We ran r2SCAN meta-GGA on orthorhombic Cu5NiSn2 intermetallic (space group Pmm2) and found that its mean atomic volume is 13.7 Å3/atom.
We ran optPBE-vdW on the Au(Pt) defect (site 2 of 4) in monoclinic titanium platinum nickel silicide (TiPt4Ni3Si8) (space group Pm) (1-in-8 replacement) (remark: doubtful: it includes the strain energy of another functional's geometry) and found that its energy of substitution is 1.57 eV.